HfGeTiSiO8 (I-4m2) by PBEsol => effective mass of electrons 0.38 mₑ
Hf2Ti2N4BrCl3 (Pm) by optB88-vdW (remark: doubtful) => effective mass of electrons 0.56 mₑ
trigonal GeSSe (P3m1) by r2SCAN+D3(BJ) => effective mass of electrons 0.38 mₑ
orthorhombic SiP (Cmc21), sheet, 2 layers by rev-vdW-DF2 (remark: doubtful) => effective mass of electrons 1.39 mₑ
tetragonal hafnium zirconium tin oxide (HfZrSn2O8) (I-4) by PBE => effective mass of electrons 0.42 mₑ
2H-gallium(II) sulfide, ultrathin sheet, 2 layers by PBE+D3(BJ) => effective mass of electrons 0.52 mₑ
rhombohedral GeSb2SeTe3 (R3m) by rev-vdW-DF2 (remark: doubtful: the gap is so narrow that the bands may be inverted) => effective mass of electrons 0.14 mₑ
orthorhombic chromium(III) oxychloride (CrOCl) (Pmmn), ultrathin sheet, 3 layers by rVV10 => effective mass of electrons 1.10 mₑ
In2Al5AsSbP5 (Cm) by LDA => effective mass of electrons 0.34 mₑ
trigonal ordered Mg0.5Zn0.5Se (P3m1) by GLLB-SC => effective mass of electrons 0.16 mₑ
triclinic lead oxalate (PbC2O4) (P-1), ultrathin sheet, 1 layer by LDA => effective mass of electrons 1.96 mₑ
MnZnCl4 (C2/m) by r2SCAN+rVV10 => effective mass of electrons 1.08 mₑ
orthorhombic TiSi3O8 (Immm) by vdW-DF2 => effective mass of electrons 1.65 mₑ
tetragonal barium zirconium titanium oxide (Ba2ZrTiO6) (P4mm) by PBEsol => effective mass of electrons 0.61 mₑ
calcite CaCO3 (R-3c) by r2SCAN+rVV10 => effective mass of electrons 1.80 mₑ
orthorhombic scandium zinc aluminum oxide (ScZnAlO4) (Imma) by PBEsol => effective mass of electrons 0.35 mₑ
HfPtSSe3 (Cm), sheet, 1 layer by PBEsol => effective mass of electrons 0.40 mₑ
monoclinic lanthanum aluminum tantalum oxide (LaAlTa2O8) (Cm) by r²SCAN => effective mass of electrons 1.04 mₑ
tetragonal ordered AlP0.5As0.5 (P-4m2) by r²SCAN => effective mass of electrons 0.30 mₑ
tetragonal Zn5S2Se2Te (I-4m2) by AM05 => effective mass of electrons 0.12 mₑ
rhombohedral gallium yttrium oxide (GaYO3) (R-3c) by r²SCAN => effective mass of electrons 0.53 mₑ
rhombohedral MgPbSeTe (R3m) by PBE => effective mass of electrons 0.23 mₑ
HfSnGe4Si2O16 (Cm) by PBEsol => effective mass of electrons 0.31 mₑ
monoclinic Na2BiSbO4 (C2) by LDA => effective mass of electrons 0.44 mₑ
β-lead(II) oxide (Pbcm) by LDA => effective mass of electrons 0.31 mₑ
AlSe (C2/m), sheet, 1 layer by PBEsol+D3(BJ) => effective mass of electrons 0.34 mₑ
β-indium monoselenide (P6_3/mmc), ultrathin sheet, 2 layers by PBE+D3(BJ) => effective mass of electrons 0.16 mₑ
tetragonal ordered Hf0.5Zr0.5O2 (I-4m2) by PBEsol => effective mass of electrons 0.62 mₑ
orthorhombic ordered Sn0.5Si0.5O2 (C222_1) by PBEsol => effective mass of electrons 0.53 mₑ
orthorhombic ordered SnS0.5Se0.5 (Amm2), ultrathin sheet, 3 layers by rev-vdW-DF2 (remark: doubtful) => effective mass of electrons 0.10 mₑ
orthorhombic cesium potassium palladium chloride (CsKPdCl4) (Imma) by PBEsol => effective mass of electrons 1.19 mₑ
Be2Zn4Te3Se3 (Cm) by PBE => effective mass of electrons 0.16 mₑ